Simulation summary

When diamond-cubic germanium (under 1 GPa pressure) is calculated with GFN1-xTB (tight binding), the density of states N(E) averaged over approximately E_F ± 0.2 eV is 0.026 states/eV per atom.
When hexagonal delafossite ScCuO2 (uniaxial strain ∥ [0001]: +1%) is calculated with r2SCAN (remark: without LO-TO splitting), the highest-frequency Γ mode without LO–TO splitting is 730 cm^-1.
We ran HSE12 on Cs2TlIrCl6 (space group Fm-3m) and found that its theoretical lowest direct bandgap is 3.776 eV.
When CdSnSTe (space group Pmm2) is calculated with r2SCAN, the average volume per atom is 28 Å3/atom.